{"compound": "1T-ZrSe2", "method": "B3LYP", "remark": "it relaxed far from the starting structure; the highest of several in any direction", "zone-centre longitudinal optic mode frequency [1/cm]": 255}
{"compound": "tetragonal TbPO4", "space_group": "I41/amd, #141", "method": "PBEsol", "remark": "the highest of several in any direction", "zone-centre longitudinal optic mode frequency [1/cm]": 1158}
{"compound": "CoTiO3", "space_group": "R-3", "method": "PBE0", "remark": "the highest of several in any direction", "zone-centre longitudinal optic mode frequency [1/cm]": 779}
{"compound": "tenorite (CuO)", "method": "HSEsol", "remark": "the highest of several in any direction", "zone-centre longitudinal optic mode frequency [1/cm]": 681}
{"compound": "Cr2O3", "space_group": "R-3c", "method": "HSEsol", "remark": "the highest of several in any direction", "zone-centre longitudinal optic mode frequency [1/cm]": 769}
{"compound": "tetragonal Mn3O4", "space_group": "I41/amd, #141", "method": "RPBE", "remark": "the highest of several in any direction", "zone-centre longitudinal optic mode frequency [1/cm]": 612}
{"compound": "YLF (YLiF4)", "method": "PBE+D3", "remark": "the highest of several in any direction", "zone-centre longitudinal optic mode frequency [1/cm]": 570}
{"compound": "wurtzite AlN", "space_group": "P63mc", "method": "LDA", "remark": "the highest of several in any direction", "zone-centre longitudinal optic mode frequency [1/cm]": 916, "experimental value": "zone-centre LO phonon = 888 cm⁻¹ (wurtzite, A1 (E parallel to c))"}
{"compound": "tetragonal WBaO4", "method": "r2SCAN0", "remark": "the highest of several in any direction", "zone-centre longitudinal optic mode frequency [1/cm]": 935}
{"compound": "kyawthuite (BiSbO4)", "method": "HSE06+D3", "remark": "the highest of several in any direction", "zone-centre longitudinal optic mode frequency [1/cm]": 787}
{"compound": "rock-salt NbC", "space_group": "Fm-3m", "method": "HSEsol", "remark": "the same as its TO mode, since it is a metal in this method", "zone-centre longitudinal optic mode frequency [1/cm]": 562}
{"compound": "rock-salt AgF", "space_group": "Fm-3m, #225", "method": "vdW-DF2", "remark": "the same as its TO mode, since it is a metal in this method", "zone-centre longitudinal optic mode frequency [1/cm]": 158, "experimental value": "zone-centre LO phonon = 9.6 THz (NaCl structure)"}
{"compound": "tetragonal BiOCl", "space_group": "P4/nmm", "method": "PBE", "remark": "the highest of several in any direction", "zone-centre longitudinal optic mode frequency [1/cm]": 510}
{"compound": "huebnerite WMnO4", "method": "r2SCAN+rVV10", "remark": "the highest of several in any direction; with HSE06's ε∞", "zone-centre longitudinal optic mode frequency [1/cm]": 880}
{"compound": "cubic Al2Mg3Si3O12", "space_group": "Ia-3d, #230", "method": "PBE0", "remark": "the highest of several", "zone-centre longitudinal optic mode frequency [1/cm]": 1064}
{"compound": "spinel Cr2CdO4", "space_group": "Fd-3m, #227", "method": "PBEsol", "remark": "the highest of several", "zone-centre longitudinal optic mode frequency [1/cm]": 632}